Calculated properties

[PET-MAD-S 1.6 (machine-learned potential)] SnNb2O6 (C2/c), under biaxial strain of +4.5% in the (001) plane, other dimensions fixed: E_strained − E_unstrained = 38.37 meV/atom, avg. in-plane stress (+ = tension) = 9.514 GPa
[TPSS] FeIr2Zn (P4/mmm), +1% (001) biaxial strain: calculated bandgap = 0.0 eV
[rev-vdW-DF2] InGaS2Se (Cmc2_1): ΔE_f = -0.7 eV per atom
[DFT-r2SCAN] Sc2Mn2Ga2C (C2/m), P = 5 GPa: calculated bandgap = 0.0 eV
[DFT-PBEsol] Ti3ZrBi2P2 (P3m1): elastic stiffness c33 = 178.9 GPa, elastic stiffness c44 = 105.6 GPa, polycrystalline Poisson's ratio ν (Hill average) = 0.260, longitudinal sound velocity v_l (polycrystalline) = 5.091 km s⁻¹, polycrystalline transverse sound velocity = 2.898 km s⁻¹, Debye temperature from elastic constants = 359.4 K
[vdW-DF-cx] ThCr2Si2-type BaCu2S2, uniaxial strain ε = -0.75% along [110] (remark: without LO-TO splitting): highest-frequency Γ mode without LO–TO splitting = 298 1/cm
[DFT (LDA)] Ti3STe5 (P3m1): N(E) within ~0.2 eV of E_F = 0.489 states/eV per atom
[HSE06+D3(BJ)] ordered SbGaS0.5Se2.5 (P-3m1), uniaxially strained by +1% along [11-20], zero transverse strain: N(E) within ~0.2 eV of E_F = 0.099 states/eV per atom